DFT results

## CdCoO₂ (space group Pmc2₁, no. 26)
DFT (PBEsol) results
net magnetic moment μ: 0.8 μ_B/atom

## open-framework Si (Si24), -1.5% biaxial strain parallel to (001)
PET-OMat-S (machine-learned potential) results
remark: without LO-TO splitting
maximum zone-center phonon frequency (no LO-TO splitting): 529 cm-1
experimental value: unstrained Si (diamond, Fd-3m): highest zone-centre phonon 520.2 cm⁻¹ (single crystal, 298 K, Raman scattering)

## W₄Ti₃ (space group I4mm, no. 107)
DFT (PBEsol) results
DOS near EF (about ±0.2 eV): 1.119 states/eV per atom
spin polarization P close to the Fermi level: 0.46 %
maximum spin magnetic moment on a single atom: 0.154 μ_B

## PbHf₂SiO₈ (space group P2, no. 3)
MS2 results
remark: doubtful
directional harmonic mean hole mass ⟨1/mh*⟩⁻¹: 1.802 m_0

## MnNi2Si (space group Fm-3m)
DFT (PBEsol) results
cell length a: 5.620 Å
mass density: 7.498 g/cm^3
mean nearest-neighbour distance: 2.434 Å

## HfZrTi2O8 (space group Cm), +1.12% shear strain between [010] and [100]
DFT (r2SCAN) results
elastic strain energy: 0.200 meV/atom
shear stress τ: 0.427 GPa

## Ti5SiN8 (space group R-3m), on the lattice of Ge5SiN8
DFT (PBE) results
computed direct band gap: 0.536 eV

## SrHf₂W₂S₆ (space group P4/mmm, no. 123)
DFT (PBEsol) results
mass density: 7.874 g/cm^3
mean nearest-neighbour distance: 2.505 Å
cell length a: 4.798 Å
lattice parameter c: 9.204 Å
average nearest-neighbor distance at the 12-coordinate Sr site: 3.300 Å

## Li₇Mg (space group P6̄m2, no. 187), +2.4% biaxial strain parallel to (0001)
DFT (LDA) results
DOS near EF (about ±0.2 eV): 0.486 states/eV per atom

## CdI2, sheet
DFT (PBE) results
E_vac − E_VBM: 6.3 eV

## AgSbOTe (space group P3m1), at 2 GPa
PBE+D3(BJ) results
DOS near EF (about ±0.4 eV): 0.411 states/eV per atom

## PtPdSi (space group F4̄3m, no. 216)
DFT (PBEsol) results
remark: without LO-TO splitting
maximum zone-center phonon frequency (no LO-TO splitting): 333 cm-1